With r²SCAN, we obtain for rhombohedral InGa3AlP5 (R3m) (remark: doubtful) an electron effective mass m* of 0.19 m_e. Calculations on monoclinic La4AgAlSn2 (C2/m) with PBEsol yield a mass per unit volume of 7.133 g/cm3, a mean nearest-neighbour distance of 3.030 Å, a unit-cell edge length a of 7.920 Å, a b-axis length of 9.479 Å, a c-axis lattice parameter of 5.755 Å and a ∠(a, c) of the conventional cell of 90.50 deg. With PBE+D3(BJ), we obtain for AuAlSe2 (Pmn21) (+1.2% uniaxial strain along [100]) a calculated direct band gap of 0.454 eV. Calculations on trigonal GaAl2P2As (P3m1) with optB88-vdW yield a volume of 22.2 A^3/atom. With PET-OMat-S (machine-learned potential), we obtain for HfTiN (Cmmm) (-1% uniaxial strain along [100]) a volume of 13.8 A^3/atom. Calculations on orthorhombic Na2TeO3 (disodium tellurite) (Pma2) with rVV10 yield an E_f of -1.55 eV/atom. In the lab, Na2TeO3 (P21/c) shows a formation enthalpy of -1003 kJ/mol. With PBE+D3(BJ), we obtain for Hf2SSe2Te (Cm) (+2.4% uniaxial strain along [001]) an E_strained − E_unstrained of 4.115 meV per atom and a tension-positive uniaxial stress of 2.329 GPa. With WC, we obtain for cubic MnN (manganese mononitride) (Fm-3m) (remark: not the ground state) a D(E) averaged from about 0.2 eV below to about 0.2 eV above E_F of 0.600 states/eV per atom, a mean Fermi speed of 5.121 10⁵ m/s, a spin polarization P close to the Fermi level of -21.02 % and a largest local magnetic moment (spin contribution) of 2.486 μB. In the lab, MnN (θ, tetragonally distorted rocksalt, I4/mmm) shows an ordered moment of 3.3 μB (for Mn, 298 K, neutron powder diffraction).